First-principles data

TiN(100) (clean surface), adsorbed product of the step InMe3 → InMe2* + Me*, coverage 0.86 per nm² by r²SCAN on r²SCAN+rVV10 geometries (remark: the product may have lower forms) → work function with the adsorbate present 3.57 eV